Relaxed structures from a DFT study of these cases:
- C on O's site with added H near the interface of amorphous Al2O3 on amorphous InGaZnO4
- C on O's site near the interface of amorphous Al2O3 on amorphous InGaZnO4

They can include metastable forms and reference structures, such as a clean host or a free molecule. Learned potentials proposed many of the starting structures, and made any amorphous part.

A periodic cell (Al52CGa20HIn20O157Zn20, charge +2, net moment 1 μB), relaxed in r2SCAN:
271
Lattice="11 0 0 0 11 0 0 0 25.6374" pbc="T T T"
O 7.575 9.408 0.129
O 0.442 10.066 0.266
In 2.508 3.886 0.451
O 5.784 7.123 0.637
Zn 3.452 0.552 0.702
In 9.503 9.276 0.828
Zn 6.514 10.752 0.851
In 3.689 7.529 1.046
Ga 5.644 5.227 1.06
O 1.53 7.816 1.113
O 5.837 3.139 1.152
O 3.804 5.369 1.234
O 9.1 4.271 1.306
In 0.229 6.232 1.29
O 10.877 1.193 1.622
Zn 10.679 3.093 1.552
O 3.423 9.81 1.585
O 2.967 2.194 1.659
O 9.425 7.272 1.836
Zn 1.543 9.619 1.909
O 0.885 4.448 2.238
O 5.739 0.232 2.483
O 8.852 10.347 2.534
Ga 6.017 2.073 2.602
Zn 8.293 5.017 2.945
O 6.385 5.421 2.856
Ga 10.339 0.27 3.118
O 4.368 7.657 3.096
C 9.136 7.426 3.163
H 8.175 7.928 3.292
O 7.638 1.819 3.4
Ga 2.923 2.035 3.469
O 0.422 9.704 3.493
In 4.292 9.835 3.548
O 1.017 6.741 3.627
O 4.742 2.596 3.879
Ga 1.35 4.863 3.988
O 2.905 0.335 4.092
Zn 5.006 4.63 4.055
Zn 2.879 7.12 4.241
Ga 10.704 7.967 4.203
In 7.462 10.767 4.189
O 1.742 3.007 4.45
O 9.282 4.334 4.421
In 6.055 7.249 4.409
O 3.213 5.192 4.535
O 6.049 9.319 4.528
O 10.317 1.248 4.663
Zn 8.707 2.51 4.759
Zn 1.614 10.208 5.015
O 2.97 8.818 5.139
O 6.241 4.085 5.536
O 7.778 6.907 5.468
Ga 5.553 2.374 5.657
Zn 0.158 2.893 5.699
O 8.771 10.043 5.696
O 6.634 0.94 5.857
O 0.817 4.92 5.853
O 10.832 8.194 6
In 8.332 5.027 6.134
O 4.959 6.724 6.158
In 2.737 4.078 6.392
O 3.963 2.274 6.577
O 9.36 2.579 6.713
In 9.876 0.435 6.778
O 0.955 10.734 6.769
Zn 0.362 6.474 6.877
In 8.74 8.238 6.851
In 3.911 8.282 6.973
Zn 2.618 0.896 7.158
O 1.356 2.605 7.261
O 4.221 10.386 7.323
Zn 5.639 5.439 7.486
O 9.527 6.236 7.524
O 1.865 7.563 7.656
In 6.393 10.837 7.67
Ga 0.841 9.142 7.786
O 7.385 4.49 7.916
O 7.011 8.837 7.907
O 3.981 4.472 8.006
O 8.424 0.417 8.336
O 6.004 1.885 8.525
In 8.035 2.566 8.501
O 10.15 8.948 8.54
Ga 4.328 2.708 8.566
In 0.34 3.097 9.007
O 3.258 1.178 9.09
Zn 8.549 5.526 9.133
O 4.211 8.328 9.096
Ga 3.872 10.216 9.22
O 10.9 1.067 9.304
O 1.95 9.725 9.281
O 5.899 6.129 9.359
O 9.475 3.79 9.604
Zn 2.282 7.613 9.642
In 6.291 8.176 9.738
O 5.62 10.469 9.925
Zn 1.572 0.455 10.031
O 1.813 3.94 10.094
Ga 10.011 7.934 10.121
O 8.333 7.095 10.265
In 9.343 0.186 10.364
O 4.571 3.384 10.403
Ga 4.715 5.264 10.436
O 0.503 6.937 10.412
Zn 5.986 1.39 10.534
O 7.909 1.731 10.604
O 3.205 6.376 10.821
Ga 2.935 2.957 11.277
O 9.748 9.382 11.286
O 2.095 1.371 11.608
In 9.13 2.993 11.729
In 1.271 5.359 11.658
O 3.376 9.337 11.803
Zn 7.517 6.367 12.013
Ga 4.22 7.505 12.009
O 5.899 8.474 11.976
O 5.431 5.926 12.096
O 5.128 1.265 12.251
O 10.955 3.693 12.255
Zn 5.013 10.346 12.268
O 10.067 1.016 12.389
O 8.098 4.627 12.438
O 2.851 4.164 12.626
Ga 0.849 1.224 12.931
Ga 9.797 8.955 13.086
O 8.296 7.801 13.253
Ga 2.272 9.12 13.289
O 0.529 8.274 13.398
Zn 4.364 4.876 13.486
O 3.221 7.355 13.516
Ga 5.936 2.013 13.681
O 7.812 2.183 13.714
O 0.601 5.605 13.66
Ga 6.678 8.483 13.794
O 1.464 10.744 13.844
O 5.885 3.812 14.042
O 6.243 10.238 14.044
Al 0.034 3.994 14.065
Al 7.721 4.09 14.077
O 0.758 2.373 14.328
Al 0.64 6.998 14.642
O 9.511 10.021 14.552
In 9.296 1.127 14.807
O 9.399 3.806 14.846
O 7.442 5.607 15.053
O 3.079 9.259 15.082
O 5.722 7.638 15.231
O 4.114 5.714 15.348
Al 3.619 7.534 15.323
O 5.323 1.471 15.379
O 10.19 7.273 15.585
Al 1.891 10.454 15.588
Al 6.173 10.948 15.662
O 3.038 3.395 15.769
Al 5.809 5.733 15.85
O 1.956 6.793 15.753
O 0.648 4.251 16.007
Al 2.43 5.053 16.047
Al 8.635 6.523 16.04
Al 9.812 9.018 16.016
Al 1.371 2.508 16.052
O 7.817 0.328 16.223
O 2.212 0.992 16.279
O 8.176 8.29 16.332
Al 4.577 2.787 16.387
O 0.442 9.686 16.366
O 10.498 1.888 16.521
Al 9.798 3.603 16.674
O 5.718 4.135 16.794
O 5.525 9.778 16.798
Al 6.511 8.253 16.931
O 8.056 2.832 17.226
O 8.933 5.18 17.189
O 3.954 7.687 17.27
O 6.658 6.42 17.378
Al 7.277 4.351 17.611
O 2.711 10.175 17.713
Al 7.878 1.176 17.774
O 2.493 5.216 17.818
Al 4.174 9.333 17.832
O 4.256 1.941 17.895
O 1.524 2.593 18.029
Al 2.605 1.049 18.117
Al 0.974 9.591 18.079
Al 2.729 6.88 18.298
O 10.308 3.544 18.507
Al 10.864 1.808 18.607
O 1.367 7.945 18.556
O 10.192 9.105 18.588
O 6.465 0.555 18.661
Al 1.176 4.302 18.657
O 6.772 8.528 18.711
O 0.848 0.231 18.814
O 9.295 0.845 18.767
O 0.146 5.736 19.016
Al 7.229 6.819 19.137
O 7.481 4.725 19.333
Al 9.465 5.051 19.263
Al 10.705 7.454 19.303
Al 5.06 1.504 19.429
O 8.957 6.833 19.355
O 4.572 9.361 19.615
Al 9.481 10.33 19.649
Al 6.391 9.988 19.78
O 3.342 0.866 19.878
O 3.518 6.737 19.887
O 1.982 4.221 20.302
O 5.984 6.404 20.34
O 0.454 1.962 20.431
O 5.922 2.815 20.4
O 7.996 10.194 20.514
Al 0.971 0.243 20.695
Al 6.134 4.637 20.724
Al 4.87 7.778 20.689
O 2.038 9.776 20.818
O 5.568 0.343 20.913
O 9.736 4.717 21.033
Al 3.011 5.48 21.011
O 0.098 7.506 21.034
Al 3.733 10.429 20.955
O 10.442 10.421 21.078
Al 1.373 3.007 21.449
O 6.226 8.77 21.453
Al 6.507 1.685 21.704
O 4.424 4.593 21.657
Al 1.678 8.195 21.74
Al 0.153 5.78 21.804
O 3.657 8.326 21.944
O 1.925 6.345 22.077
Al 7.647 9.539 22.104
O 8.206 2.156 22.172
Al 8.759 3.9 22.239
O 7.171 4.745 22.237
O 2.771 2.424 22.42
O 1.006 0.511 22.525
O 0.633 4.058 22.601
Al 10.665 10.245 22.838
O 3.854 10.904 22.794
Al 4.17 3.351 22.902
O 9.124 9.047 22.95
O 7.092 0.022 23.104
O 5.596 2.284 23.125
Al 2.477 0.893 23.297
O 10.255 6.029 23.303
O 0.859 8.926 23.257
Al 6.641 5.738 23.607
O 5.146 6.531 23.552
Al 4.189 7.951 23.565
Al 8.395 1.216 23.723
Al 5.362 10.803 23.722
Al 9.458 7.478 23.753
O 9.26 3.79 23.968
O 7.738 7.068 24.132
O 9.933 0.436 24.163
Al 0.007 4.296 24.207
O 5.431 9.105 24.226
O 4.06 3.41 24.675
O 2.917 8.094 24.735
O 2.102 0.805 24.975
Al 5.657 2.527 25.046
O 6.638 4.649 25.047
Al 1.156 8.491 24.99
O 7.535 1.992 25.086
Al 6.617 8.086 25.093
O 10.407 7.818 25.204
O 5.202 0.717 25.267
O 0.358 2.784 25.277
O 1.061 5.256 25.277
Al 0.352 0.935 25.457
Ga 8.197 3.701 25.482

A periodic cell (Al52CGa20HIn20O157Zn20, charge +1), relaxed in r2SCAN:
271
Lattice="11 0 0 0 11 0 0 0 25.6374" pbc="T T T"
O 7.55 9.521 0.137
O 0.352 10.028 0.319
In 2.486 3.926 0.503
Zn 6.666 0.064 0.749
Zn 3.422 0.545 0.713
O 5.824 7.117 0.713
In 9.404 9.224 1.012
O 5.763 3.112 1.109
Ga 5.649 5.175 1.089
In 3.647 7.504 1.086
O 1.492 7.783 1.133
O 3.821 5.38 1.207
O 9.108 4.102 1.292
In 0.069 6.204 1.309
O 2.971 2.185 1.648
Zn 10.775 3.09 1.58
O 3.46 9.796 1.579
O 10.998 1.197 1.69
Zn 1.567 9.614 1.886
O 1.003 4.45 2.229
O 8.48 7.672 2.214
O 5.931 0.251 2.516
Ga 5.964 2.139 2.624
O 8.947 10.484 2.642
O 6.484 5.295 2.831
C 9.652 7.045 2.756
Zn 8.161 4.162 3
O 4.551 7.652 3.052
Ga 10.479 0.343 3.224
O 7.676 2.203 3.257
H 9.379 6.188 3.381
In 6.706 7.414 3.449
Ga 2.917 2.036 3.47
O 0.552 9.768 3.525
In 4.393 9.827 3.502
O 1.371 6.812 3.755
O 4.699 2.581 3.874
Ga 1.521 4.919 3.952
Ga 10.898 7.946 4.006
O 2.98 0.312 4.06
In 7.521 10.796 4.132
O 1.737 3.01 4.439
Zn 5.24 5.084 4.467
Zn 3.192 7.107 4.452
O 6.176 9.251 4.51
O 9.283 4.109 4.611
O 3.322 5.144 4.626
O 10.226 1.257 4.775
Zn 1.821 10.087 5.049
Zn 8.418 2.361 5.114
O 7.918 7.002 5.124
O 3.314 8.855 5.218
Zn 10.972 3.073 5.54
O 6.427 3.937 5.484
Ga 5.459 2.378 5.573
O 6.795 1.131 5.691
O 0.813 4.942 5.774
O 10.8 8.236 5.817
O 8.586 10.229 5.94
In 8.195 5.163 6.044
O 5.247 6.487 6.018
In 2.684 4.084 6.413
O 3.941 2.261 6.57
In 4.974 8.436 6.574
Zn 0.288 6.492 6.741
In 8.799 8.246 6.663
O 1.056 10.677 6.751
In 10.041 0.443 6.919
O 9.419 2.503 6.935
Zn 2.449 1.048 7.144
O 1.256 2.647 7.192
O 4.73 10.465 7.152
O 9.445 6.299 7.423
In 6.768 10.87 7.481
Zn 5.613 5.465 7.627
O 1.731 7.422 7.604
O 6.983 8.705 7.728
Ga 0.964 9.073 7.793
O 7.39 4.539 7.903
O 3.99 4.426 8.004
O 8.527 0.394 8.467
O 6.079 1.844 8.515
Ga 4.393 2.659 8.526
O 10.228 8.973 8.483
In 8.045 2.633 8.567
O 4.374 8.264 8.71
Ga 4.043 10.162 8.9
O 3.327 1.104 8.957
In 0.287 3.082 8.966
Zn 8.566 5.592 9.082
O 2.165 9.68 9.163
O 0.024 1.015 9.322
Zn 2.58 7.421 9.307
O 5.941 6.091 9.479
O 9.478 3.858 9.65
In 6.317 8.177 9.698
Zn 1.732 0.344 10.013
O 5.615 10.345 9.982
O 1.772 3.927 10.055
Ga 10.065 7.954 10.062
O 8.336 7.164 10.225
In 9.434 0.221 10.436
O 4.565 3.333 10.383
O 0.487 6.893 10.383
Zn 6.041 1.285 10.49
Ga 4.743 5.202 10.527
O 7.943 1.745 10.639
O 3.258 6.392 10.756
Ga 2.899 2.964 11.221
O 9.805 9.375 11.283
O 2.116 1.354 11.583
In 1.238 5.379 11.618
In 9.123 3.039 11.746
O 3.365 9.277 11.833
Zn 7.502 6.383 11.973
Ga 4.2 7.471 12.035
O 5.898 8.403 11.988
Zn 5.007 10.296 12.137
O 5.183 1.209 12.215
O 5.401 5.88 12.174
O 10.954 3.698 12.259
O 10.085 1.027 12.432
O 8.062 4.646 12.455
O 2.85 4.193 12.552
Ga 0.883 1.222 12.929
Ga 9.794 8.912 13.071
O 8.288 7.777 13.252
Ga 2.264 9.088 13.3
O 0.522 8.252 13.426
Zn 4.326 4.828 13.531
O 3.193 7.305 13.54
Ga 5.939 1.962 13.665
O 7.813 2.177 13.727
O 0.642 5.581 13.675
Ga 6.661 8.459 13.793
O 1.464 10.73 13.847
O 6.257 10.212 14.049
O 5.859 3.758 14.056
Al 0.035 3.986 14.064
Al 7.692 4.078 14.086
O 0.797 2.385 14.318
O 9.497 9.986 14.536
Al 0.641 6.971 14.658
In 9.284 1.086 14.79
O 9.394 3.823 14.844
O 7.411 5.582 15.074
O 3.05 9.226 15.101
O 5.702 7.616 15.245
Al 3.601 7.507 15.338
O 5.312 1.437 15.373
O 4.093 5.687 15.378
O 10.175 7.239 15.584
Al 1.867 10.43 15.594
Al 6.163 10.915 15.659
O 3.025 3.373 15.777
O 1.939 6.771 15.794
Al 5.786 5.72 15.876
O 0.633 4.23 16.04
Al 8.621 6.492 16.042
Al 9.791 8.988 15.997
Al 1.352 2.486 16.057
Al 2.413 5.028 16.073
O 7.808 0.296 16.227
O 2.185 0.968 16.289
O 8.162 8.258 16.339
Al 4.57 2.757 16.378
O 0.41 9.67 16.373
O 10.476 1.867 16.493
Al 9.778 3.581 16.672
O 5.699 4.111 16.806
O 5.503 9.758 16.806
Al 6.493 8.234 16.938
O 8.037 2.806 17.229
O 8.906 5.155 17.202
O 3.936 7.665 17.288
O 6.628 6.404 17.398
Al 7.256 4.323 17.625
O 2.684 10.152 17.722
Al 7.863 1.149 17.774
O 2.48 5.187 17.844
Al 4.15 9.313 17.84
O 4.237 1.914 17.888
O 1.495 2.566 18.044
Al 2.582 1.027 18.124
Al 0.94 9.571 18.087
Al 2.696 6.863 18.302
O 10.278 3.513 18.516
Al 10.844 1.785 18.64
O 1.337 7.927 18.557
O 10.167 9.084 18.611
O 6.448 0.536 18.665
Al 1.137 4.285 18.656
O 6.752 8.517 18.718
O 0.824 0.205 18.837
O 9.276 0.818 18.776
O 0.102 5.72 18.979
Al 7.197 6.805 19.15
O 7.451 4.706 19.346
Al 9.434 5.033 19.273
Al 10.678 7.432 19.313
Al 5.041 1.489 19.426
O 8.924 6.815 19.377
O 4.54 9.342 19.627
Al 9.45 10.303 19.67
Al 6.361 9.969 19.79
O 3.318 0.852 19.875
O 3.463 6.731 19.904
O 1.911 4.214 20.317
O 5.939 6.39 20.339
O 5.891 2.802 20.404
O 0.416 1.93 20.457
O 7.963 10.174 20.532
Al 0.938 0.208 20.723
Al 6.093 4.626 20.739
Al 4.822 7.759 20.71
O 5.534 0.331 20.91
O 2.019 9.75 20.851
O 9.709 4.694 21.042
Al 2.951 5.47 21.018
O 0.087 7.474 21.039
Al 3.708 10.427 20.959
O 10.409 10.386 21.101
Al 1.316 2.998 21.468
O 6.184 8.752 21.461
O 4.369 4.574 21.631
Al 6.454 1.675 21.722
Al 1.649 8.167 21.784
Al 0.101 5.772 21.859
O 3.624 8.278 21.985
O 1.883 6.314 22.121
Al 7.602 9.513 22.12
O 8.154 2.139 22.184
Al 8.716 3.892 22.252
O 7.137 4.754 22.251
O 2.719 2.402 22.424
O 0.979 0.463 22.544
O 0.582 4.045 22.63
O 3.831 10.891 22.795
Al 4.106 3.362 22.898
Al 10.623 10.211 22.87
O 9.074 9.03 22.969
O 7.028 0.001 23.106
O 5.559 2.332 23.124
Al 2.443 0.867 23.314
O 10.16 6.038 23.322
O 0.782 8.864 23.309
Al 6.602 5.734 23.646
O 5.06 6.432 23.582
Al 4.146 7.878 23.608
Al 8.364 1.171 23.717
Al 9.386 7.482 23.821
Al 5.312 10.733 23.75
O 9.225 3.727 23.972
O 9.901 0.415 24.16
O 7.66 7.093 24.173
Al 10.974 4.211 24.252
O 5.391 9.045 24.252
O 3.978 3.413 24.663
O 2.866 8.068 24.759
O 2.066 0.715 24.985
Al 5.565 2.539 25.018
O 6.636 4.6 25.048
O 7.49 1.881 25.122
Al 1.087 8.448 25.056
O 5.139 0.724 25.241
Al 6.615 8.141 25.192
O 0.34 2.717 25.275
O 0.97 5.231 25.305
O 10.27 7.8 25.325
Al 0.332 0.881 25.5
Ga 8.17 3.607 25.487

A periodic cell (Al52CGa20HIn20O157Zn20, charge +1), relaxed in r2SCAN:
271
Lattice="11 0 0 0 11 0 0 0 25.6374" pbc="T T T"
O 7.617 9.452 0.104
O 0.397 9.981 0.234
In 2.541 3.879 0.414
O 5.783 7.082 0.612
Zn 3.482 0.526 0.723
Zn 6.77 10.971 0.834
O 5.752 3.013 1.03
Ga 5.663 5.156 0.977
In 3.71 7.511 1.114
In 9.478 9.174 1.051
O 3.821 5.345 1.217
O 1.52 7.775 1.181
O 9.071 3.754 1.335
In 0.184 6.199 1.252
Zn 10.841 3.028 1.525
O 0.09 1.126 1.623
O 2.94 2.194 1.638
O 3.401 9.784 1.621
Zn 1.504 9.645 1.88
O 9.279 6.36 2.08
O 0.909 4.479 2.273
H 7.769 7.667 2.433
O 5.782 0.272 2.455
C 8.876 7.623 2.53
O 8.729 10.712 2.475
Ga 5.944 2.147 2.588
O 6.405 5.109 2.688
Zn 8.322 4.775 2.812
Ga 10.309 0.393 3.097
O 4.491 7.674 3.155
Ga 2.869 2.106 3.453
O 0.427 9.84 3.515
In 4.334 9.868 3.532
O 7.479 2.018 3.551
O 1.061 6.849 3.736
O 4.664 2.666 3.854
Zn 4.988 4.753 3.944
O 9.173 7.827 3.877
Ga 1.364 4.952 4.004
O 2.964 0.407 4.073
In 7.414 10.9 4.166
Zn 2.98 7.177 4.289
Ga 10.903 8.17 4.284
O 1.732 3.081 4.5
O 9.21 4.445 4.521
O 10.293 1.4 4.618
O 3.211 5.255 4.559
In 6.235 7.362 4.557
O 6.04 9.433 4.654
Zn 8.634 2.648 4.863
Zn 1.684 10.374 5.028
O 2.95 8.901 5.14
Ga 5.48 2.448 5.599
O 6.006 4.209 5.574
Zn 0.093 3.105 5.727
O 8.768 10.15 5.656
In 7.98 5.47 5.837
O 6.599 1.051 5.889
O 0.829 5.025 5.89
O 10.896 8.408 6.107
O 4.967 6.858 6.237
In 2.744 4.132 6.409
In 9.919 0.557 6.639
O 3.945 2.321 6.634
O 9.411 2.606 6.747
Zn 0.298 6.577 6.834
O 0.969 10.846 6.795
In 8.821 8.513 6.947
In 3.869 8.378 6.989
Zn 2.558 1.024 7.245
O 1.314 2.703 7.3
O 9.353 6.491 7.317
O 4.19 10.464 7.354
Zn 5.593 5.444 7.457
In 6.349 10.916 7.645
O 7.423 4.58 7.723
O 1.833 7.625 7.697
Ga 0.853 9.237 7.8
O 7.01 8.906 7.891
O 3.956 4.527 8.064
O 8.437 0.455 8.207
In 8.041 2.66 8.411
O 6.038 1.958 8.576
Ga 4.348 2.761 8.595
O 10.162 9.098 8.663
Zn 8.485 5.615 8.976
In 0.307 3.164 9.062
O 4.207 8.395 9.122
O 3.267 1.241 9.164
Ga 3.878 10.289 9.245
O 5.942 6.149 9.348
O 1.952 9.794 9.31
O 10.918 1.157 9.499
O 9.414 3.873 9.558
Zn 2.301 7.668 9.65
In 6.279 8.211 9.725
O 5.658 10.508 9.892
In 9.307 0.035 10.099
Zn 1.583 0.485 10.149
O 1.843 3.96 10.102
O 8.362 7.122 10.227
Ga 10.034 7.955 10.198
O 4.604 3.421 10.427
Ga 4.734 5.296 10.422
O 0.53 6.968 10.431
Zn 6.054 1.397 10.549
O 7.999 1.624 10.572
O 3.234 6.422 10.812
Ga 2.962 2.97 11.281
O 9.787 9.434 11.336
O 2.135 1.397 11.711
In 9.133 2.9 11.72
In 1.338 5.398 11.659
O 3.382 9.364 11.85
Zn 7.552 6.318 11.966
Ga 4.245 7.535 12.013
O 5.91 8.511 11.956
O 10.933 3.751 12.128
O 5.467 5.956 12.08
O 5.17 1.281 12.252
Zn 5.023 10.367 12.328
O 8.114 4.573 12.413
O 2.897 4.213 12.6
O 10.108 1.12 12.734
Ga 0.93 1.259 13.081
Ga 9.815 8.936 13.126
O 8.312 7.768 13.205
Ga 2.284 9.111 13.334
O 0.552 8.238 13.423
Zn 4.387 4.925 13.482
O 3.254 7.331 13.521
Ga 5.928 2.05 13.702
O 0.664 5.565 13.703
O 7.791 2.202 13.759
Ga 6.704 8.453 13.777
Al 0 3.977 13.896
O 1.488 10.733 13.925
O 6.253 10.208 14.041
O 5.891 3.849 14.053
Al 7.755 4.08 14.071
O 0.984 2.588 14.323
O 9.503 9.932 14.61
Al 0.662 6.965 14.681
In 9.286 1.054 14.783
O 9.475 3.849 14.823
O 7.475 5.586 15.047
O 3.116 9.229 15.096
O 5.745 7.612 15.213
Al 3.662 7.507 15.335
O 5.319 1.446 15.376
O 4.144 5.695 15.37
O 10.211 7.217 15.622
Al 1.941 10.416 15.664
Al 6.175 10.92 15.657
O 3.065 3.389 15.833
Al 5.844 5.668 15.846
O 1.992 6.768 15.775
Al 1.39 2.511 16.092
Al 2.48 5.042 16.107
Al 8.651 6.47 16.074
Al 9.832 8.959 16.082
O 7.818 0.272 16.213
O 2.235 0.985 16.292
O 10.525 1.855 16.406
Al 4.589 2.746 16.415
O 0.695 4.243 16.371
O 8.191 8.231 16.356
O 0.474 9.631 16.382
Al 9.848 3.557 16.672
O 5.747 4.078 16.796
O 5.534 9.746 16.791
Al 6.515 8.209 16.924
O 8.078 2.754 17.198
O 8.925 5.105 17.199
O 3.99 7.663 17.282
O 6.662 6.38 17.367
Al 7.301 4.258 17.618
O 2.724 10.134 17.682
Al 7.904 1.108 17.767
Al 4.2 9.305 17.847
O 4.278 1.883 17.908
O 2.6 5.198 17.87
Al 2.619 1.008 18.137
O 1.524 2.504 18.094
Al 0.988 9.533 18.093
Al 2.771 6.863 18.323
O 10.27 3.443 18.536
Al 1.142 4.287 18.493
O 1.386 7.898 18.565
O 10.187 9.031 18.551
O 6.493 0.49 18.658
Al 10.889 1.755 18.708
O 6.775 8.48 18.702
O 9.327 0.764 18.751
O 0.861 0.151 18.85
O 0.1 5.692 18.886
Al 7.221 6.767 19.129
O 7.479 4.656 19.33
Al 9.46 4.985 19.259
Al 10.707 7.379 19.285
Al 5.087 1.434 19.431
O 8.945 6.776 19.373
O 4.578 9.301 19.626
Al 9.498 10.25 19.647
Al 6.406 9.919 19.79
O 3.36 0.794 19.874
O 3.506 6.722 19.925
O 1.887 4.212 20.255
O 5.976 6.341 20.323
O 5.944 2.744 20.39
O 0.437 1.858 20.491
O 8.017 10.116 20.517
Al 0.985 0.141 20.731
Al 6.131 4.574 20.715
Al 4.87 7.709 20.729
O 2.063 9.684 20.826
O 5.583 0.274 20.898
O 9.748 4.648 21.023
Al 2.975 5.415 20.974
O 0.137 7.4 21.006
Al 3.748 10.366 20.96
O 10.458 10.305 21.081
Al 1.361 2.979 21.413
O 6.241 8.698 21.444
O 4.394 4.504 21.569
Al 6.508 1.612 21.701
Al 0.154 5.707 21.832
Al 1.702 8.103 21.76
O 3.669 8.249 21.994
O 1.938 6.26 22.112
Al 7.666 9.445 22.107
O 8.202 2.08 22.158
Al 8.758 3.836 22.233
O 7.176 4.694 22.228
O 2.753 2.354 22.376
O 1.036 0.372 22.548
O 0.63 3.994 22.602
Al 4.152 3.301 22.846
O 3.879 10.847 22.776
Al 10.672 10.138 22.856
O 9.137 8.957 22.964
O 5.589 2.255 23.09
O 7.079 10.929 23.078
Al 2.498 0.828 23.292
O 10.206 5.953 23.301
O 0.838 8.792 23.28
O 5.098 6.357 23.501
Al 6.653 5.689 23.614
Al 4.178 7.799 23.61
Al 8.403 1.103 23.686
Al 5.359 10.662 23.731
Al 9.454 7.405 23.82
O 9.257 3.667 23.959
O 9.95 0.372 24.12
Al 0.001 4.174 24.211
O 7.712 7.044 24.153
O 5.428 8.975 24.211
O 4.028 3.353 24.613
O 2.907 7.993 24.782
O 2.139 0.697 24.971
Al 5.589 2.402 24.976
O 6.7 4.586 25.034
Al 1.136 8.408 25.031
O 7.498 1.806 25.062
O 5.175 0.62 25.229
O 0.407 2.682 25.227
Al 6.658 8.105 25.156
O 1.03 5.169 25.273
O 10.396 7.677 25.299
Al 0.387 0.838 25.43
Ga 8.176 3.511 25.463
